Computed values

| Crystal | Space group | Functional | Width of the Fermi-level window between the doping limits [eV] |
|---|---|---|---|
| Zn2GaSe3I | P1 | derived from HSE06, and from the study of doping limits (r2SCAN+rVV10, against HSE06's band edges) | 0.91 |
| Li3TaTe4 | P-43m | derived from HSE06, and from the study of doping limits (r2SCAN+rVV10, against HSE06's band edges) | 1.39 |